According to rev-vdW-DF2, monoclinic Pd8SnGe (C2/m) (remark: doubtful: it includes the strain energy of another functional's geometry) has an energy of mixing from Pd4Sn and Pd4Ge in the Cmmm structure of 29.61 meV/atom.